First-principles data

AlAsB2N2 [Cm, monoclinic]
functional: GW (G0W0@PBE)
computed Eg^dir: 2.369 eV

YSc4InN6 [C2/m]
functional: GW (G0W0@PBE)
computed Eg^dir: 2.417 eV

GaN4Y3 [Pm, monoclinic]
functional: GW (G0W0@PBE)
computed Eg^dir: 1.784 eV

Al3InP4 [R3m, rhombohedral], +1.5% biaxial strain in the (10-10) plane
functional: LDA
computed Eg^dir: 1.429 eV

Cs2Te [Fm-3m]
functional: LDA
computed Eg^dir: 2.482 eV
observed: Cs2Te (Pnma): band gap = 3.3 eV

CaGeO6Ti2 [Fm-3m, cubic], at 3 GPa
functional: PBEsol
computed Eg^dir: 1.977 eV

GeBi2Se2Te2, sheet
functional: LDA
computed Eg^dir: 0.831 eV

1T-SnSe2 [P-3m1]
functional: GW (G0W0@PBE)
computed Eg^dir: 1.323 eV
observed: smallest direct gap = 1.62 eV (CdI2 type, single crystal, 300 K, forbidden direct transitions, optical absorption edge)

SrZrO3 [P4mm]
functional: PBEsol
computed Eg^dir: 3.618 eV

β-sodium disulfide, +0.5% uniaxial strain along [0001]
functional: PBE+D3(BJ)
computed Eg^dir: 1.238 eV

O6PSbTl6 [Cm, monoclinic]
functional: HSE06@PBE
computed Eg^dir: 1.520 eV

Ca3H7Re [P63/mmc, hexagonal]
functional: PBEsol
computed Eg^dir: 1.333 eV